Computed values

melt-quenched amorphous InGaZnO4 (quench rate 270 K/ps), O atom (bonded to 2 In and 1 Ga; 3.51 Å from the defect) at an O vacancy (charge 0; the missing O was bonded to 2 In and 2 Zn; nearest metals Zn at 1.7 Å, In at 1.9 Å, In at 2.1 Å, Zn at 2.6 Å and Zn at 3.2 Å) | r2SCAN (remark: such values missed their lab check; a learned potential made the glass) | quadrupole coupling C_Q of ¹⁷O: 5.07 MHz | field-gradient asymmetry η: 0.24
amorphous In-Ga-Zn oxide (In:Ga:Zn = 2:1:1), O atom (bonded to 1 In, 1 Ga and 1 Zn; to 2 In and 1 Ga without the defect; 2.13 Å from the defect) at an O vacancy (charge +2; the missing O was bonded to 2 Ga and 1 Zn; nearest metals Zn at 2.0 Å, Ga at 2.2 Å, Ga at 2.3 Å, Ga at 2.5 Å and Ga at 3.3 Å) | LAK on r²SCAN geometries (remark: such values missed their lab check; a learned potential made the glass) | quadrupole coupling C_Q of ¹⁷O: 3.59 MHz
amorphous 2:1:2 indium-gallium-zinc oxide, O atom (bonded to 2 In and 1 Ga; 2.06 Å from the defect) at an O vacancy (charge +2; the missing O was bonded to 1 Ga and 3 Zn; nearest metals Ga at 1.8 Å, Zn at 2.0 Å, Zn at 2.2 Å, Zn at 2.7 Å and In at 3.6 Å) | HSE06 on r²SCAN geometries (remark: such values missed their lab check; a learned potential made the glass) | quadrupole coupling C_Q of ¹⁷O: 4.97 MHz
amorphous 3:1:2 indium-gallium-zinc oxide, O atom (bonded to 2 In, 1 Ga and 1 Zn at 1.92 to 2.37 Å), melt-quench model no. 5, without defects | r2SCAN (remark: such values missed their lab check; a learned potential made the glass) | quadrupole coupling C_Q of ¹⁷O: 2.36 MHz | field-gradient asymmetry η: 0.36